First-principles data

formula	space group	system	method	relative energy of the zinc-blende form by the RPA [meV per atom]	absolute RPA energy difference from the zinc-blende form [meV per atom]
PdH	Fm-3m	type: zinc blende	the RPA on a second structure type (on r2SCAN's orbitals)	-12	12